DFT results

Ge-O bond breaking by HF₂⁻(aq) in GeO₂ modeled as a Ge(OH)₃-OGe(OH)₃ cluster (associative pathway, 2 additional explicit waters, etchant concentration 1 mol/L) was studied in ωB97M-V/SMD//B3LYP-D4 (remark: this method missed its lab check), where its electronic energy of the reactant complex relative to the separated reactants equals -73.1 kJ/mol, its electronic energy of the first transition state relative to the separated reactants (Ge-F forms and H transfer) equals -62.3 kJ/mol, its electronic energy of the intermediate relative to the separated reactants (adduct) equals -77.8 kJ/mol, its electronic energy of the second transition state relative to the separated reactants (Ge-O breaks and H transfer) equals -62.4 kJ/mol and its electronic energy of the product complex relative to the separated reactants equals -103.1 kJ/mol.
Within ωB97M-V/SMD//B3LYP-D4, the splitting of the silicon model compound SiH₂(SiH₃)-SiH₃ at the Si-Si bond by HF in water (associative pathway, 6 additional explicit waters, etchant concentration 1 mol/L) (remark: this method missed its lab check) is found to have an electronic energy of the reactant complex relative to the separated reactants of -23.3 kJ/mol, an electronic energy of the first transition state relative to the separated reactants (Si-F forms and 2 H transfers) of 25.2 kJ/mol, an electronic energy of the intermediate relative to the separated reactants (adduct) of 14.8 kJ/mol, an electronic energy of the second transition state relative to the separated reactants (Si-Si breaks and H transfer) of 57.8 kJ/mol and an electronic energy of the product complex relative to the separated reactants of -98.4 kJ/mol.
aqueous OH⁻ cleaving the Si-Si bond of SiH₂(NH₂)-SiH₃ (silicon-rich nitride, cluster model) (associative pathway, 3 additional explicit waters, etchant concentration 1 mol/L) was studied in ωB97M-V/SMD//B3LYP-D4 (remark: this method missed its lab check), where its electronic energy of the reactant complex relative to the separated reactants equals -28.3 kJ/mol, its electronic energy of the first transition state relative to the separated reactants (Si-O forms and H transfer) equals -14.2 kJ/mol, its electronic energy of the first intermediate relative to the separated reactants (adduct) equals -56.4 kJ/mol, its electronic energy of the second transition state relative to the separated reactants (Si-Si breaks) equals -42.9 kJ/mol, its electronic energy of the second intermediate relative to the separated reactants (with the bond broken and a new group on the center) equals -68.7 kJ/mol and its electronic energy of the third transition state relative to the separated reactants (H transfer) equals -53.0 kJ/mol.
the aqueous cleavage of the Si-C bond of Si(OH)2F-CH2SiH3 (a cluster model of SiC or SiCO) by NH2O⁻ (3 further explicit waters, etchant at 1 mol/L, associative path) was studied in ωB97M-V/SMD//B3LYP-D4 (remark: this method missed its lab check), where its electronic energy of the reactant complex relative to the separated reactants equals -98.2 kJ/mol, its electronic energy of the first transition state relative to the separated reactants (Si-O forms and 2 H transfers) equals -37.6 kJ/mol, its electronic energy of the first intermediate relative to the separated reactants (adduct) equals -91.3 kJ/mol, its electronic energy of the second transition state relative to the separated reactants (Si-O forms) equals -31.3 kJ/mol, its electronic energy of the second intermediate relative to the separated reactants (adduct) equals -42.3 kJ/mol and its electronic energy of the third transition state relative to the separated reactants (Si-C breaks and H transfer) equals 34.7 kJ/mol.
Within ωB97M-V/SMD//B3LYP-D4, cleavage of Si–P in SiF₃–PH₂ by OH⁻ (aq.), phosphorus-doped Si cluster model (associative pathway, 3 additional explicit waters, etchant concentration 1 mol/L) (remark: this method missed its lab check) is found to have an electronic energy of the reactant complex relative to the separated reactants of -20.2 kJ/mol, an electronic energy of the first intermediate relative to the separated reactants (adduct) of -146.0 kJ/mol, an electronic energy of the second transition state relative to the separated reactants (Si-P breaks) of -78.6 kJ/mol, an electronic energy of the second intermediate relative to the separated reactants (with the bond broken and a new group on the center) of -83.7 kJ/mol, an electronic energy of the third transition state relative to the separated reactants (H transfer) of -82.2 kJ/mol and an electronic energy of the product complex relative to the separated reactants of -225.1 kJ/mol.
aqueous-phase Mo–O bond scission by HF + H₃O⁺ in the MoO₃ model cluster MoO₂(OH)-OMoO₂OH (3 additional explicit water molecules, 1 M preassociated etchant, incoming ligand binds to the metal first) was studied in ωB97M-V/SMD//B3LYP-D4 (remark: this method missed its lab check; includes the metal's uptake of water; the metal may hold too few waters; forms with a further bridge, which can be much lower, were left out), where its electronic energy of the reactant complex relative to the separated reactants equals -68.5 kJ/mol, its electronic energy of the first transition state relative to the separated reactants (Mo-F forms) equals -65.2 kJ/mol, its electronic energy of the first intermediate relative to the separated reactants (with the bond whole and a new group other than water on the metal) equals -115.3 kJ/mol, its electronic energy of the second intermediate relative to the separated reactants (with the bond whole and a new group other than water on the metal) equals -96.6 kJ/mol and its electronic energy of the product complex relative to the separated reactants equals -88.0 kJ/mol.
Within ωB97M-V/SMD//B3LYP-D4, the aqueous cleavage of the Si-O bond of Si(OH)3-OH by water (helped by acetic acid) (associative pathway, 3 additional explicit waters, etchant concentration 1 mol/L) (remark: this method missed its lab check) is found to have an electronic energy of the reactant complex relative to the separated reactants of -45.8 kJ/mol, an electronic energy of the first transition state relative to the separated reactants (Si-O forms and 2 H transfers) of 22.3 kJ/mol, an electronic energy of the intermediate relative to the separated reactants (adduct) of -14.5 kJ/mol, an electronic energy of the second transition state relative to the separated reactants (Si-O breaks) of -8.6 kJ/mol and an electronic energy of the product complex relative to the separated reactants of -45.3 kJ/mol.
Within ωB97M-V/SMD//B3LYP-D4, In-N bond breaking by OH⁻(aq) in InN modeled as an InCl₂(H₂O)-NHIn(OH)₂(H₂O) cluster (explicit solvation by 3 extra waters, 1 molar etchant, hydrolytic mechanism) (remark: this method missed its lab check; includes the metal's uptake of water; the metal may hold too few waters; forms with a further bridge, which can be much lower, were left out) is found to have an electronic energy of the reactant complex relative to the separated reactants of -147.1 kJ/mol, an electronic energy of the transition state relative to the separated reactants (In-N breaks) of -89.8 kJ/mol and an electronic energy of the product complex relative to the separated reactants of -148.8 kJ/mol.
Sn–O bond cleavage in Sn(OH)-OSnOH (a cluster model of SnO) by HF in aqueous solution (1 M etchant, 3 more waters treated explicitly, bond from the metal to the incoming group forms first) was studied in ωB97M-V/SMD//B3LYP-D4 (remark: this method missed its lab check; includes the metal's uptake of water; the metal may hold too few waters; forms with a further bridge, which can be much lower, were left out), where its electronic energy of the reactant complex relative to the separated reactants equals -146.4 kJ/mol, its electronic energy of the first transition state relative to the separated reactants (Sn-F forms) equals -138.1 kJ/mol, its electronic energy of the intermediate relative to the separated reactants (with the bond whole and a new group other than water on the metal) equals -171.4 kJ/mol and its electronic energy of the product complex relative to the separated reactants equals -151.4 kJ/mol.
Within ωB97M-V/SMD//B3LYP-D4, Cd–S bond cleavage in Cd(OH)(H₂O)₂-SH (a cluster model of CdS) by HCl in aqueous solution (3 additional explicit water molecules, 1 M preassociated etchant, incoming ligand binds to the metal first) (remark: this method missed its lab check; includes the metal's uptake of water; the metal may hold too few waters) is found to have an electronic energy of the reactant complex relative to the separated reactants of -149.1 kJ/mol, an electronic energy of the first transition state relative to the separated reactants (Cd-Cl forms) of -138.4 kJ/mol, an electronic energy of the intermediate relative to the separated reactants (with the bond whole and a new group other than water on the metal) of -166.8 kJ/mol, an electronic energy of the second transition state relative to the separated reactants (Cd-S breaks) of -105.9 kJ/mol and an electronic energy of the product complex relative to the separated reactants of -112.3 kJ/mol.
the reaction of F⁻ with the Si(SiH₃)₃–Br cluster model of halogen-etched Si that breaks the Si–Br bond in water (associative pathway, 6 additional explicit waters, etchant concentration 1 mol/L) was studied in ωB97M-V/SMD//B3LYP-D4 (remark: this method missed its lab check), where its electronic energy of the reactant complex relative to the separated reactants equals -43.5 kJ/mol, its electronic energy of the intermediate relative to the separated reactants (adduct) equals -95.0 kJ/mol and its electronic energy of the product complex relative to the separated reactants equals -104.7 kJ/mol.
OH⁻-induced splitting of the Ti–N bond in the oxidized titanium nitride surface model TiF₃-NH₂ under aqueous conditions (explicit solvation by 3 extra waters, 1 molar etchant, hydrolytic mechanism) was studied in ωB97M-V/SMD//B3LYP-D4 (remark: this method missed its lab check; includes the metal's uptake of water; the metal may hold too few waters), where its electronic energy of the reactant complex relative to the separated reactants equals -239.0 kJ/mol, its electronic energy of the transition state relative to the separated reactants (Ti-N breaks) equals -207.4 kJ/mol and its electronic energy of the product complex relative to the separated reactants equals -230.2 kJ/mol.
the aqueous-phase scission of the Si-O linkage by OH⁻ in the Si(CH₃)(OH)₂-OSiH₃ cluster representing an organosilicate low-κ dielectric (associative pathway, 2 additional explicit waters, etchant concentration 1 mol/L) was studied in ωB97M-V/SMD//B3LYP-D4 (remark: this method missed its lab check), where its electronic energy of the reactant complex relative to the separated reactants equals -79.8 kJ/mol, its electronic energy of the first transition state relative to the separated reactants (Si-O forms) equals -27.6 kJ/mol, its electronic energy of the intermediate relative to the separated reactants (adduct) equals -56.7 kJ/mol, its electronic energy of the second transition state relative to the separated reactants (Si-O breaks) equals -45.7 kJ/mol and its electronic energy of the product complex relative to the separated reactants equals -90.5 kJ/mol.
Within ωB97M-V/SMD//B3LYP-D4, the wet-chemical oxidation of the silicon–germanium bond in Si(GeH₃)(OH)F–GeH₃ (SiGe cluster model) by aqueous peracetic acid (3 additional explicit water molecules, 1 M etchant, stepwise oxidation) (remark: this method missed its lab check) is found to have an electronic energy of the reactant complex relative to the separated reactants of -42.0 kJ/mol, an electronic energy of the first transition state relative to the separated reactants (Si-O forms and H transfer) of -12.4 kJ/mol, an electronic energy of the intermediate relative to the separated reactants (adduct) of -26.0 kJ/mol, an electronic energy of the second transition state relative to the separated reactants (Ge-O forms, Si-Ge breaks and O-O breaks) of 1.8 kJ/mol and an electronic energy of the product complex relative to the separated reactants of -530.1 kJ/mol.
Within ωB97M-V/SMD//B3LYP-D4, MoO₂(OH)–OMoO₂OH + H₃O⁺(aq) (Mo–O acid hydrolysis, MoO₃ cluster model) (explicit solvation by 6 extra waters, 1 molar etchant, hydrolytic mechanism) (remark: this method missed its lab check; includes the metal's uptake of water; the metal may hold too few waters; forms with a further bridge, which can be much lower, were left out) is found to have an electronic energy of the reactant complex relative to the separated reactants of -95.2 kJ/mol, an electronic energy of the transition state relative to the separated reactants (Mo-O breaks) of -48.4 kJ/mol and an electronic energy of the product complex relative to the separated reactants of -63.7 kJ/mol.
Within ωB97M-V/SMD//B3LYP-D4, aqueous Si-Si bond oxidation by H₂O₂ with added HF in the SiH(SiH₃)(OH)-SiH₃ cluster used to model silicon (3 extra explicit H2O, preassociated etchant at 1 mol/L, concerted oxidation) (remark: this method missed its lab check) is found to have an electronic energy of the reactant complex relative to the separated reactants of -31.5 kJ/mol, an electronic energy of the transition state relative to the separated reactants (2 Si-O bonds form, Si-Si breaks, O-O breaks and 3 H transfers) of 43.0 kJ/mol and an electronic energy of the product complex relative to the separated reactants of -569.8 kJ/mol.